Simulation summary

According to r2SCAN, AlBN2 (R3m, No. 160) (+2% biaxial strain parallel to (0001)) has a volume of 8.5 Å³ per atom. According to PET-MAD-S 1.6 (machine-learned potential), HfFeIrIn (F-43m, No. 216) (remark: without LO-TO splitting) has a top optical phonon of 211 cm⁻¹. According to r2SCAN, Ge5SSe2Te2 (R3m, No. 160) has a lowest optical phonon at the zone centre (negative if imaginary) of 35.00 cm⁻¹. At the MN12-SX level, strontium hexafluoroplumbate(IV) (R-3, No. 148) shows a calculated band gap of 5.17 eV.